Computed values

1. ordered CuGaSe0.5S1.5 (space group C2): r2SCAN 3d orbital population per Cu atom (occupied states) 9.8, normalized first moment of the occupied Cu 3d projected density of states about the VBM -1.84 eV, 4s orbital population per Ga atom (occupied states) 1.0, normalized first moment of the occupied Ga 4s projected density of states about the VBM -8.45 eV, 4p orbital population per Ga atom (occupied states) 1.7, 4p orbital population per Se atom (occupied states) 4.6
2. BaScPd2Ga2 (space group P-3m1): r2SCAN 4s orbital population per Ga atom (occupied states) 1.4, centre of gravity of the occupied Ga 4s states with respect to the Fermi energy -6.27 eV, 4p orbital population per Ga atom (occupied states) 2.5, centre of gravity of the occupied Ga 4p states with respect to the Fermi energy -2.22 eV